| crystal | space group | theory | heat of formation [eV atom⁻¹] |
|---|---|---|---|
| KCu3O2 | No. 12 | HSE | -0.76 |